When Zr_Si-Zr_Si in quartz (SiO2) in P3221, no. 154 (charge +1, spin 1/2, about C1 symmetry, nucleus: Zr with 6 O at 1.90 to 2.83 Å, part of the defect, 2.17 Å from the atom with the most spin) is calculated with DD-PBE0 on HSE06 geometries (remark: the isotropic part lacks core polarization), the ⁹¹Zr anisotropic hyperfine coupling constant b (A∥ = a + 2b) is -0.26 MHz.
When interstitial Be at the core of the 30° Shockley partial dislocation with Sb core atoms in GaSb in F-43m, no. 216 (Burgers vector 1/6⟨112⟩, line along ⟨110⟩, glide plane (111), core structure: glide set, with its core atoms paired along the line, one defect per 17.3 Å of line) is calculated with r2SCAN, the nearest-neighbour distance of Be in the bulk, charge state 0 is 2.46 Å, the Löwdin charge of Be in the bulk, charge state 0 is 1.31 e and the ΔV_rel (bulk, q = 0) is 4.2 Å^3.
When a C atom (in C4F5; bonded to 2 F and C; one of 2 alike) of reacted hexafluorobutadiene (split into C4F5 (on Hf and O) and F (on Hf)) on fluorinated monoclinic HfO2(001), with 7.6 bridging F per nm² (coverage 0.95 per nm²) is calculated with r2SCAN ΔSCF on r2SCAN+rVV10 geometries (remark: its lab check passed, but had no case like this; one of several forms of this termination; the surface is metastable, as it has a lower form; other products may be lower), the C 1s core-level binding energy (CLBE, from the surface's pre-adsorption vacuum level, aligned to one measured peak) is 295.18 eV.
We ran r2SCAN on an O atom (bonded to 2 In and 2 Zn; 3.90 Å from the defect) at an O vacancy (charge 0; the missing O was bonded to 3 In; nearest metals In at 1.8 Å, In at 1.9 Å, In at 2.2 Å, Zn at 3.4 Å and Zn at 3.5 Å) in amorphous indium zinc oxide with an atomic In:Zn ratio of 5:1 (remark: such values missed their lab check; a learned potential made the glass; it may ionize in a larger cell; includes a lasting rearrangement of the glass) and found that its ¹⁷O quadrupole coupling constant (C_Q) is 3.45 MHz and its η (EFG) is 0.38.
When B_N-B_N in h-BN in P63/mmc, no. 194 (at the measured lattice, charge +1, spin 1/2, about Cs symmetry, nucleus: B with 3 N at 1.40 to 1.43 Å, 3.83 Å from the atom with the most spin) is calculated with HSE06 (remark: in a test radical the isotropic part was over 25% off the all-electron value), the isotropic ¹¹B hyperfine coupling constant is -3.66 MHz and the ¹¹B anisotropic hyperfine constant b (A∥ = a + 2b) is 0.63 MHz.
We ran r2SCAN+rVV10 on polar orthorhombic (Pca21) HfO2 with Y on 6.25% of the cation sites and compensating vacancies on 1.56% of the O sites (clamped to the polar phase's (111) plane at +3% biaxial strain, in its own lowest orientation, one quasi-random Hf30Y2O63 cell) (remark: not checked against measurements) and found that its shortest lattice parameter of the pseudocubic cell is 5.104 Å, its middle pseudocubic lattice parameter is 5.118 Å and its max(apc, bpc, cpc) is 5.311 Å.
We ran HSE06 on Al_Si-B_Si in zinc-blende SiC (3C polytype, charge -1, spin 1/2, about Cs symmetry, nucleus: C with 3 Si at 1.85 to 1.86 Å and 1 Al at 1.96 Å, 3.28 Å from the atom with the most spin, mean of 2 alike) and found that its ¹³C hyperfine A-tensor eigenvalue closest to zero is 1.58 MHz, its middle principal component of the carbon-13 HFC tensor (ordered by magnitude) is 1.66 MHz, its ¹³C hyperfine tensor eigenvalue with the largest absolute value is 12.6 MHz and its core spin-polarisation contribution to the ¹³C Fermi contact term is -3.88 MHz.
We ran RPBE//r2SCAN+rVV10 on the reaction O-H* + O-HfCl3* → (O)2HfCl2* + HCl (later ligand exchange; following O-H* + HfCl4 → O-HfCl3* + HCl; the grafted Hf is bonded to two O and one OH of the surface) on hydroxylated m-ZrO2(001), OH_br density = 7.5 nm⁻² (br = bridging) (1.07 nm² cell) (remark: r2SCAN+rVV10 missed its lab check on barriers; a lower path may exist; the path ends above the lowest product, and the step's own rise may be far lower; the saddle may be that of another motion) and found that its ΔE‡_overall, largest rise from any state to a subsequent one, desorption step included is 1.61 eV.
When Pca2₁ ZrO2 with an uncompensated oxygen-vacancy concentration of 3.12% of the O sublattice ((001) film at 0% biaxial strain, Zr32O62 cell) is calculated with r2SCAN+rVV10, the average polar anion displacement relative to the fluorite structure is 0.307 Å.
When Ir(hfac)(CO)2(ads) → Ir(hfac)(CO)(ads) + CO(ads) on Ir(211) bearing 4.4 Al atoms per square nanometre (1.82 nm² cell, hfac: hexafluoroacetylacetonate) is calculated with harmonic transition-state theory on RPBE//rev-vdW-DF2 (remark: it may split as it lands; may be too fast, as any rise to the separated fragments isn't counted), the decadic logarithm of the forward rate coefficient in s⁻¹ at 200 °C is 9.8, the decadic logarithm of the forward rate coefficient in s⁻¹ at 300 °C is 10.4 and the decadic logarithm of the forward rate coefficient in s⁻¹ at 400 °C is 10.8.
We ran r2SCAN on HSE06 geometries on C_N-Si_N in beta-Si3N4 (charge +1, spin 1/2, on the N site with 3 Si at a mean 1.73 Å and the N site with 3 Si at a mean 1.73 Å, about C1 symmetry, nucleus: Si with 3 N at 1.73 to 1.76 Å and 1 C at 1.86 Å, 2.88 Å from the atom with the most spin) (remark: this charge is never the stable one) and found that its net spin within the atom's Voronoi cell is 0.009 electrons.
When the band of the Al-O stretch of O bonded to two Al and Hf (mixed with the Hf-O stretch of O bonded to two Al and Hf; one mode per cell) at the reacting site before the step O-H* + O-Hf(OH)3* → (O)2Hf(OH)2* + H2O (earlier: HfCl4 binds at O-H and loses Cl as HCl, then H2O replaces the grafted group's Cl with OH, releasing HCl (three times)) on hydroxylated α-Al2O3(0001) with a bridging OH density of 15.3 nm⁻² (1.4 nm² cell) is calculated with rev-vdW-DF2 (remark: not checked against measurements), the infrared intensity per cell for polarization perpendicular to the surface is 71 km/mol.
We ran r2SCAN+rVV10 on the band of the in-plane vibration of H bonded to three Mo (mixed with the up-and-down vibration of H bonded to three Mo; 2 modes per cell) at the reacting site after the step NH2* → NH* + H* (earlier: NH2 is adsorbed alone) on bare Mo(110) (1.1 nm² cell) (remark: such values missed their lab check in r2SCAN+rVV10; the product may have lower forms) and found that its intensity-weighted band centre (harmonic) is 788 cm-1 and its harmonic wavenumber after deuteration (H → D) is 557 cm-1.
We ran r2SCAN+rVV10//rev-vdW-DF2 on Rh(acac)(CO)2 adsorbed on Rh(211) precovered with 7.3 CO per nm² (1.78 nm² cell, acac: acetylacetonate) (remark: the same calculation in rev-vdW-DF2 missed its lab check on clean surfaces; the slab's lower magnetic state isn't used) and found that its adsorbate binding energy (negative = attractive) is -3.10 eV.
When Be on In's site next to a vacancy of P in zinc-blende InP in F-43m (charge +2, C3v symmetry) is calculated with RPBE at r2SCAN's lattice (remark: the defect has a further local mode, which wasn't calculated; further local modes may be missing), the mean bond length d_Be–P from the defect Be to its 3 nearest P atoms (64-atom host supercell, 1×1×1 k-mesh) is 2.147 Å.
We ran DD-PBE0 on HSE06 geometries on Rh_Ge in tetragonal GeO2 (charge +1, spin 1, about D2h symmetry, nucleus: Rh with 6 O at 1.91 to 1.92 Å, part of the defect and with the most spin) (remark: transition-metal guests' couplings missed their lab check; the orbital term is left out, and may be large) and found that its ¹⁰³Rh isotropic hyperfine coupling constant A_iso is 38.6 MHz and its anisotropic ¹⁰³Rh hyperfine constant b (A∥ = a + 2b) is -10.5 MHz.